First-principles data

At the r²SCAN level, ordered In$_{4}$GeSb$_{2}$Se$_{0.5}$S$_{0.5}$ [Amm2, #38] shows an alloy formation enthalpy from the I$\bar{4}$2m parent compounds In$_{4}$GeSb$_{2}$Se and In$_{4}$GeSb$_{2}$S of 0.814 meV/atom.